Calculations on the reaction BF* → B* + F* on Ru(0001) with rev-vdW-DF2 yield a TS B···F distance (bond cleavage) of 2.22 Å, an imaginary frequency of the transition state (magnitude, rigid slab) of 192 cm⁻¹, a net atomic Bader charges summed over the adsorbate in the transition state of -0.45 e and a ZPE difference between transition state and initial state of -0.03 eV.
Calculations on a free-standing HfO2 slab (parent phase: monoclinic P21/c, orientation: (-111), cation layers: 6) (bare, doped with 1 Nb for Hf and 1 N for O per 44 Å² cell, dopants in the outermost cation layer) with r2SCAN+rVV10 (remark: not checked against measurements) yield a d_min(Nb–N) of 1.88 Å and a mean per-bond change in bond vector at large distances from the dopants of 0.00 Å.
Calculations on As at an interstitial site (As_i) in beta-N4Si3 [P63/m, hexagonal] (charge +2, 1 unpaired electron) with PBEsol yield an As-N bond length (6 nearest N atoms) of 2.47 Å.
With PBE0-D3(BJ)//ωB97X-D3(BJ), we obtain for the gas-phase dissociative electron attachment e⁻ + TeMeCl → TeCl⁻ + CH3 (remark: not checked against measurements) a minimum energy thermochemically required for the reaction at 0 K of -0.04 eV.